Calculated properties

[r2SCAN+rVV10] C8H12N2NiO4S2 (space group P21): μ_0M = 0.082 T